{"formula": "CHNH* dissociation to CNH* + H* on the (110) face of the γ phase of TiAl, Al-terminated", "xc": "r2SCAN+rVV10//rev-vdW-DF2", "remark": "the same calculation in rev-vdW-DF2 missed its lab check; the slab's lower magnetic state isn't used", "barrier height from the adsorbed reactant to the transition state [eV]": 0.28}
{"formula": "reaction Ru(cyclo[CCHCHCHCHCH])(chd)* → Ru(chd)* + cyclo[CCHCHCHCHCH]* on Al-terminated RuAl(100)", "case": "chd: 1,3-cyclohexadiene", "xc": "RPBE//rev-vdW-DF2", "remark": "the saddle has no imaginary mode on a rigid slab", "barrier height from the adsorbed reactant to the transition state [eV]": 0.93}
{"formula": "C2H2(ads) → CHC(ads) + H(ads) on hexagonal MoSi2(10-11) (Si termination)", "xc": "RPBE//rev-vdW-DF2", "barrier height from the adsorbed reactant to the transition state [eV]": 1.62, "ETS relative to the gas-phase reactant [eV]": -0.45}
{"formula": "SiHF(a) → SiH(a) + F(a) on the Si-terminated (10-12) face of TaSi2", "xc": "optB88-vdW//rev-vdW-DF2", "remark": "the same calculation in rev-vdW-DF2 missed its lab check; the surface itself rearranges", "barrier height from the adsorbed reactant to the transition state [eV]": 0.64}